{"formula": "Ca2AgGa2", "sg": "P4/mbm", "xc": "r2SCAN meta-GGA", "formation energy [eV/atom]": -0.40}
{"formula": "β-Nb2N", "xc": "r2SCAN meta-GGA", "nearest neighbours (Nb–N) [Å]": 2.16}